First-principles data

| formula | symmetry | system | functional | remark | result |
|---|---|---|---|---|---|
| wurtzite GaN | P63mc | Hg on Ga's site, in its lowest form at each charge | hybrid DFT (HSE06) | not checked against measurements | minimum principal component of the elastic dipole tensor for q = 0 (positive = expansive) 8.8 eV; P2 (q = 0), elastic dipole tensor eigenvalue with P1 ≤ P2 ≤ P3 (positive for expansion) 13.4 eV; largest eigenvalue of the defect force-dipole tensor at charge 0 (positive when the defect expands the lattice) 14.6 eV |
| amorphous InGaZnO4 | - | O atom (bonded to 3 Ga and 1 Zn at 1.86 to 2.17 Å), melt-quench model no. 7, without defects | DFT (r2SCAN) | such values missed their lab check; a learned potential made the glass; the sign means little, as η is near 1 | C_Q (e²qQ/h) of ¹⁷O 3.91 MHz; asymmetry ηQ of the quadrupole coupling tensor 0.95 |
| C | Fd-3m | B on C's site next to B on C's site, charge 0, atom: C with 4 C at 1.54 to 1.57 Å, 2.4 Å from the defect | r2SCAN ΔSCF | such values missed their lab check | ΔBE(C 1s) vs. defect-free bulk 0.08 eV; initial-state contribution to the C 1s core-level shift relative to the perfect crystal 0.23 eV; final-state relaxation contribution to the C 1s BE shift from the perfect-lattice value -0.15 eV |
| star-C4 adsorbed on Mo(321) | - | star-C4: three bare carbon atoms around a fourth | RPBE//rev-vdW-DF2 | the same calculation in rev-vdW-DF2 missed its lab check | ΔEf [CH4(g)/H2(g) reference] 6.74 eV |
| Bi_4 cluster on Si(100)-(2×1) with H on both dimer atoms, one apiece | - | unreacted on the surface | HSE06+D3(BJ)//r2SCAN+rVV10 | the same calculation in r2SCAN+rVV10 missed its lab check; the flat form isn't level | energy of the heaped or upright form less the flat-lying form -1.75 eV |
| β-Si3N4 | P63/m | C on N's site next to a vacancy of N, charge -1, spin 1/2, on the N site with 3 Si at a mean 1.73 Å and the N site with 3 Si at a mean 1.74 Å, about Cs symmetry, nucleus: N with 3 Si at 1.72 to 1.75 Å, 1.75 Å from the atom with the most spin, mean of 2 alike | r2SCAN on HSE06 geometries | in a test radical the isotropic part was over 25% off the all-electron value | ¹⁴N Fermi contact hyperfine constant 14.4 MHz; b(¹⁴N) in A∥ = a + 2b 1.87 MHz |
| amorphous SiO2 film surface with an areal OH density of 4.1/nm² | - | MoOCl4 adsorbed on a full inhibitor layer of (dimethylamino)trimethylsilane (bound by SiMe3(NMe2) + H* → SiC3H9* + C2H7N; 2.8 per nm²), less one molecule per cell,, 1.45 nm² of surface per supercell | transition-state theory on HSE06-D3(BJ)//r2SCAN+rVV10 | not checked against measurements; one patch of a glass that a learned potential made; the slab has a lower form; with estimated vibrations | Arrhenius activation energy for molecular desorption (400 °C) 0.61 eV; log10 k_des (k_des in s⁻¹) for desorption of the intact molecule at 250 °C 10.7; log10 k_des (k_des in s⁻¹) for desorption of the intact molecule at 400 °C 12.0; log10 k_des (k_des in s⁻¹) for desorption of the intact molecule at 550 °C 12.8 |
| dissociation of an isolated PtCl3 molecule into PtCl2 and Cl⁻ upon capture of a free electron | - | - | CCSD(T)//ωB97X-D3(BJ) | not checked against measurements | thermodynamic threshold (T = 0 K) -1.72 eV |
| aqueous [BiF5]²⁻ ion | - | five-coordinate, distorted square pyramid, S = 0 | B3LYP-D4/C-PCM with no outer waters | - | shortest bond distance d(Bi–F) 2.136 angstrom; longest Bi–F bond length 2.261 angstrom |
| TiN(100) (clean surface) | - | reaction Si(nPr)(OMe)3 → Si(nPr)(OMe)2* + OMe* (Si(nPr)(OMe)3 = trimethoxy(propyl)silane), 1.16 nm² of surface per supercell | r2SCAN+rVV10 | crowded by its periodic images | Si–O separation at the saddle point for the bond that breaks 3.51 angstrom; lower bound for the imaginary normal-mode frequency of the first-order saddle point 83 cm⁻¹; ZPE correction to the transition-state energy, relative to the separated reactants 0.01 eV |
| TiH(CH3)Cl2 on the γ-TiAl(110) surface terminated by Al | - | - | r2SCAN+rVV10//rev-vdW-DF2 | the same calculation in rev-vdW-DF2 missed its lab check; the slab's lower magnetic state isn't used | E_f (vs. Ti(s), CH4(g), HCl(g), H2(g)) -4.40 eV |
| bare TiN(100) vs. amorphous SiO2 (4.1 OH nm⁻²) | - | initial uptake of MoOCl4 after the inhibitor butanal (100 Pa; a full layer wherever it stays), precursor pressure at the surface 10 Pa | transition-state theory on r2SCAN+rVV10 (no better than guessing on published processes) | this method missed its lab check on sticking probabilities; first steps on ideal surfaces, not a film's selectivity; one patch of a glass that a learned potential made; the limits are for a further step that takes 1 s or no time; the slab has a lower form; this approach missed its lab check on selectivity | lower-bound estimate of the decadic logarithm of the uptake-rate ratio of TiN(100) to SiO2 at 250 °C -6.3; lower-bound estimate of the decadic logarithm of the uptake-rate ratio of TiN(100) to SiO2 at 400 °C -8.3; lower-bound estimate of the decadic logarithm of the uptake-rate ratio of TiN(100) to SiO2 at 550 °C -9.4; upper limit of the common logarithm of the ratio of the uptake rate on the (100) surface of TiN to that on SiO2 at 250 °C 1.2; upper limit of the common logarithm of the ratio of the uptake rate on the (100) surface of TiN to that on SiO2 at 400 °C 1.8; upper limit of the common logarithm of the ratio of the uptake rate on the (100) surface of TiN to that on SiO2 at 550 °C 2.2 |
| gas-phase reaction ZrCl3(OMe) → ZrHCl3 + HCHO | - | - | transition-state theory on PBE0-D3(BJ) | not checked against measurements; the saddle lies below the separated products | decadic logarithm of k∞ in s⁻¹ at a temperature of 200 °C -15.2; decadic logarithm of k∞ in s⁻¹ at a temperature of 300 °C -10.1; decadic logarithm of k∞ in s⁻¹ at a temperature of 400 °C -6.5 |
| free-standing Hf0.5Zr0.5O2 slab (parent phase: non-polar orthorhombic Pbcn, orientation: (101), cation layers: 7) | - | Miller indices referred to a 4.9 × 5.7 × 5.2 Å cell, alternating Hf and Zr planes, clean surface | r2SCAN+rVV10 | not checked against measurements | longitudinal surface stress along the 5.69 Å edge of the surface cell (negative if compressive) 2.85 N/m; surface stress ⊥ 5.69 Å cell edge (+ tensile, − compressive) 5.75 N/m; surface shear stress magnitude along the 5.69 Å cell vector 0.00 N/m |
| amorphous indium-gallium oxide (1:1 In:Ga) | - | O atom (bonded to 1 In and 2 Ga; 3.18 Å from the defect) at interstitial H (charge +1; as a hydroxyl; nearest metals Ga at 2.4 Å, In at 2.7 Å, Ga at 2.8 Å, In at 2.9 Å and In at 3.1 Å) | DFT (r2SCAN) | such values missed their lab check; a learned potential made the glass; includes a lasting rearrangement of the glass | C_Q (e²qQ/h) of ¹⁷O 3.93 MHz; asymmetry ηQ of the quadrupole coupling tensor 0.17 |
| Ru self-adatom on Ru(0001) with 25 at.% Zr in the outermost layer | - | - | RPBE | not checked against measurements; the added element's arrangement is assumed | hopping barrier along the easiest diffusion direction 1.155 eV |